Calculated properties

Q: What does HSE06 give for CsRbIn2I4 [C2] (remark: doubtful: it includes the strain energy of another functional's geometry)?
A: The ΔH_mix relative to CsInI2 (C2/c) and RbInI2 (C2/c) is 3.508 meV atom⁻¹.